First-principles data

* TaNbO₅ in Pmc2₁: r2SCAN a-axis lattice constant 3.557 Å, b-axis length 12.18 Å, unit-cell parameter c 5.571 Å, crystallographic density Dx 4.868 g/cm^3, mean nearest-neighbour distance 1.855 Å, minimum first-shell distance around Ta 1.819 Å
* HfNbSi₄ in Amm2: PBE E_f -0.47 eV per atom
* Fe₃Ni₃O₈ in Imm2: LDA (remark: doubtful) magnetic moment per atom 0.43 μB/atom
* PbSi₅N₈ in Pm: PET-MAD-S 1.6 (machine-learned potential) E_f -0.77 eV per atom
* CoCu₂Ga in P4mm: PET-OMat-S (machine-learned potential) (remark: without LO-TO splitting) top zone-centre optical mode 239 cm⁻¹
* WMo₃Se₈ in Pm: r²SCAN+D3(BJ) cell volume per atom 21.0 Å³ per atom
* BiInGa₂O₆ in P-3m1: PBE cell volume per atom 13.1 Å³ per atom
* Sr₄CoPd₄P₅ in Cmcm: PBE a-axis lattice constant 4.079 Å, b-axis length 31.41 Å, unit-cell parameter c 8.818 Å
* TiNiP₂S₆ in C2: PBEsol (remark: doubtful) mh* (harmonic average over directions) 0.822 m0
* YSc₂N₃ in P-3m1, ε_[0001] = +2%, uniaxial: PBE a-axis lattice constant 3.279 Å, unit-cell parameter c 8.213 Å, crystallographic density Dx 4.796 g/cm^3, mean nearest-neighbour distance 2.321 Å, minimum first-shell distance around Y 2.400 Å, maximum first-shell bond length around yttrium 2.400 Å
* CoIrGe2Si2 in R-3m: SevenNet-l3i5 (machine-learned potential) cell volume per atom 15.1 Å³ per atom
* Co4NiGe in P-6m2: PBEsol magnetic moment per atom 0.87 μB/atom
* Al₄As₃Sb in Pmm2, biaxially strained by -2.4% in the (100) plane: LDA lowest Γ-point phonon frequency excluding acoustic modes (imaginary reported as negative) 65.76 cm⁻¹
* Hf₂SnSe₆ in Immm: revPBE density of states N(E) averaged over approximately EF ± 0.2 eV 0.420 states/eV per atom
* NiCO3 in R-3c: PBE (remark: not the ground state) magnetic moment per atom 0.40 μB/atom
* BaFe2HfO6 in R3, +2% biaxial strain in the (10-10) plane, other dimensions held: PBE magnetic moment per atom 0.00 μB/atom
* ZrTaPdZn in P4mm: PBEsol cell volume per atom 16.9 Å³ per atom
* Cu5Pt3Ni2 in P2/m: LDA cell volume per atom 12.1 Å³ per atom
* CrVS4 in P-6m2: PBE+D3(BJ) a-axis lattice constant 3.075 Å, unit-cell parameter c 11.69 Å, crystallographic density Dx 4.012 g/cm^3, mean nearest-neighbour distance 2.310 Å, minimum first-shell distance around Cr 2.293 Å, maximum first-shell bond length around chromium 2.293 Å
* low-temperature Li₃AsO₄, ε_[001] = +2.4%, uniaxial: PBEsol calculated lowest direct bandgap 4.297 eV
* GaBAsSb in Pmm2: PBE lowest Γ-point phonon frequency excluding acoustic modes (imaginary reported as negative) 69.68 cm⁻¹
* InGa₃B₄O₁₂ in R32: RPBE (remark: doubtful: it includes the strain energy of another functional's geometry) E_f -1.92 eV per atom
* Zr₄NbN₅ in R-3m: PBEsol density of states N(E) averaged over approximately EF ± 0.2 eV 0.323 states/eV per atom
* NaLaTi₂O₆ in I-42m, at p = 8 GPa: PBEsol volume change -3.988 %
* LaCuS2 in P21/c, -2% uniaxial strain along [010]: PBEsol maximum first-shell bond length around lanthanum 3.462 Å, ⟨ε⊥⟩ 0.726 %
* cubic CsPbBr₃, ε_[110] = -1.5%, uniaxial: LDA calculated lowest direct bandgap 1.420 eV
* CdGeO₃ in R-3c, biaxially strained by -2% in the (0001) plane: PBEsol a-axis lattice constant 5.173 Å, unit-cell parameter c 13.12 Å, crystallographic density Dx 7.637 g/cm^3, mean nearest-neighbour distance 1.951 Å, minimum first-shell distance around O 1.900 Å, maximum first-shell bond length around oxygen 1.900 Å; vs expt.: unstrained CdGeO3 (diopside type, C2/c): density = 5.7 g/cm³ (direct density measurement)
* NaLiV₂O₆ in C2/c, biaxially strained by -2% in the (001) plane: PBEsol strain energy 2.570 meV/atom, mean in-plane stress σ∥ (positive = tensile) -1.279 GPa
* Sb₂TlP₃ in P-6m2: WC calculated energy band gap 0.00 eV
* MgPbO2 in P4mm: rev-vdW-DF2 crystallographic density Dx 6.249 g/cm^3, mean nearest-neighbour distance 2.104 Å, a-axis lattice constant 3.993 Å, Mg-site bond length averaged over the 4 nearest neighbours 2.024 Å
* TiSi in Cmmm, ε_[001] = -2%, uniaxial: r²SCAN+rVV10 density of states N(E) averaged over approximately EF ± 0.2 eV 0.516 states/eV per atom, strain energy 3.983 meV/atom, axial stress under uniaxial loading (tensile positive) -4.310 GPa
* diamond (C): r2SCAN a-axis lattice constant 3.560 Å, crystallographic density Dx 3.536 g/cm^3, mean nearest-neighbour distance 1.542 Å, minimum first-shell distance around C 1.542 Å, maximum first-shell bond length around carbon 1.542 Å; vs expt.: a = 3.567 Å (diamond, natural diamond), density = 3.5 g/cm³ (diamond, 300 K)